DFT results

## Ga6N3P2As (space group C222), Si_P, 1 in 4
AM05 results
remark: doubtful: it includes the strain energy of another functional's geometry
substitution energy: 2.08 eV

## lead tetroxide (space group Pbam), Ca_Pb (site 2 of 2), 1 in 12
PBEsol results
substitution energy: -3.61 eV

## rock-salt MgSe (space group Fm-3m), Ga substituting for Mg, 1 in 16
HSE06 results
remark: doubtful: it includes the strain energy of another functional's geometry
substitution energy: 2.69 eV

## Zr5NbC6 (space group C2/m), Si substituting for C (site 2 of 2), 1 in 18
HSE06 results
substitution energy: 2.79 eV

## manganese(II) telluride (space group I-4m2), Sb_Te, 1 in 16
r²SCAN results
remark: doubtful: the cells may be in different spin or electronic states, so their differences needn't come from the stated change
substitution energy: 2.04 eV

## Fe4Al3B2 (space group P4/mmm), Zn substituting for Al (next to 2 Al, 4 B and 8 Fe), 1 in 12
PET-OMat-S (machine-learned potential) results
substitution energy: 1.53 eV

## LiNbO3-type magnesium metatitanate (space group R3c), P_Mg, 1 in 8
r²SCAN results
substitution energy: 6.29 eV

## 1T-silicon ditelluride, Ti_Si, 1 in 9
HSE06 results
remark: doubtful: it includes the strain energy of another functional's geometry
substitution energy: -2.22 eV

## palmierite-type strontium orthovanadate, Ir_Sr (10-fold site), 1 in 6
LDA results
remark: doubtful: it includes the strain energy of another functional's geometry
substitution energy: 11.24 eV

## AlB2-type TaB2 (space group P6/mmm), Ti substituting for Ta, 1 in 8
LDA results
remark: doubtful: it includes the strain energy of another functional's geometry
substitution energy: -1.60 eV

## RhY2Si2 (space group C2/m), Pt_Rh, 1 in 6
r²SCAN results
substitution energy: -0.37 eV

## kotulskite (PdTe) (space group P63/mmc), W substituting for Pd, 1 in 16
r²SCAN+SOC results
remark: doubtful: it includes the strain energy of another functional's geometry
substitution energy: 2.28 eV